DFT results

a 4-atom Ru cluster on hydroxylated monoclinic HfO2(-111), with 2.3 terminal OH and 2.3 bridging OH per nm², lowest form found, unreacted with the surface / rev-vdW-DF2 (remark: the same calculation in r2SCAN+rVV10 missed its lab check; rests on an intact structure that is metastable against reacting with the surface) / energy per atom relative to the bulk metal 2.93 eV / binding energy per atom against free atoms (positive if bound) 4.23 eV / energy to split into adsorbed clusters of 2 and 2 atoms 2.98 eV
step Co(CH3N(CH3)CH2CHN(CH3)CH3)Cl2* → CoCl2* + CH3N(CH3)CH2CHN(CH3)CH3* on the Co/Si-terminated CoSi2(110) surface / r2SCAN+rVV10//rev-vdW-DF2 (remark: the same calculation in rev-vdW-DF2 missed its lab check; the barrier may be too low, as DFT didn't follow the whole path) / activation barrier from the adsorbed reactant 0.45 eV
a free-standing (110) film of 6 cation layers cut from rutile (P42/mnm) TiO2, 2×1 cell, bare, doped with 1 Ce for Ti per 38 Å² cell, dopants in the second cation layer / one-shot HSE06 on r2SCAN+rVV10 orbitals and geometries (remark: not checked against measurements; one-shot gaps come out too wide in this compound; the k-mesh can miss a band edge) / electron affinity (face near the dopants) 4.72 eV / electron affinity (far face) 4.33 eV / calculated band gap (counting any surface states) 3.96 eV
V2AlC (P63/mmc), Na migration by the vacancy mechanism, on Al's site, paired with a vacancy of Al / optB86b-vdW on r2SCAN geometries (remark: the same calculation in r2SCAN missed its lab check; diffusion in real samples may be far faster) / activation energy of diffusion with equilibrium vacancies (against bulk Al) 3.72 eV
acetic acid adsorbed on fluorinated MgO(111), with 13.1 bridging F per nm², coverage 1.09 per nm², intact / HSE06-D3//r2SCAN+rVV10 (remark: not checked against measurements) / adsorption energy (negative if bound) -0.35 eV
β-gallium oxide, defect pair of iron replacing gallium and sulfur replacing oxygen, charge +2, spin 5/2, on the O site with 3 Ga at a mean 1.91 Å and the Ga site with 6 O at a mean 2.00 Å, about C1 symmetry, nucleus: O with 3 Ga at 1.88 to 2.11 Å and 1 Fe at 1.95 Å, 1.95 Å from the atom with the most spin / HSE / principal ¹⁷O hyperfine value (smallest in size) -7.73 MHz / principal ¹⁷O hyperfine value (middle in size) -8.32 MHz / principal ¹⁷O hyperfine value (largest in size) -18.8 MHz / core-polarization part of the isotropic ¹⁷O hyperfine coupling 3.81 MHz
decomposition of adsorbed Al(CH3CH(CH2)CH3)Cl2 to surface-bound Al(CH3CH(CH2)CH3)Cl and one Cl adatom on the Al-terminated (100) surface of NiAl / optB88-vdW//rev-vdW-DF2 (remark: this method puts whole depositions too far uphill) / reaction energy (each species adsorbed separately) 0.07 eV
Hf(NH3)I2 on Hf/N-terminated HfN(100) / rev-vdW-DF2 / shortest bond from adsorbate Hf to surface N 2.15 Å / shortest bond from adsorbate Hf to surface Hf 3.08 Å / shortest bond from adsorbate I to surface Hf 3.00 Å / Hf-I bond length within the adsorbate 2.89 Å / Hf-N bond length within the adsorbate 2.40 Å / longest N-H bond length within the adsorbate 1.03 Å
pre-abstraction complex for TiF4 + GeH3 → TiF3 + GeH3F (gas phase), doublet / ωB97M-V//ωB97X-D3(BJ) (remark: not checked against measurements) / enthalpy at 298 K relative to the separated reactants -1.4 kJ/mol
diamond(100)-(2×1), with one H on each dimer atom, after replacing 7.9 H per nm² by F, removal of one surface atom as CF2(g), 1.01 nm² cell / r2SCAN+rVV10 (remark: not checked against measurements; an upper bound) / removal energy (at the easiest site found, with any ligands taken from the surface) 8.44 eV
volume diffusion of gold in copper / r²SCAN (remark: this method missed its lab check) / activation energy including any defect formation 1.79 eV
CHCHCCHCHCHCCH + O → CHCHCCHCHCHCC + OH reaction with all species adsorbed on Rh(100) / rev-vdW-DF2 (remark: not checked against measurements) / reaction energy (each species adsorbed separately) 0.18 eV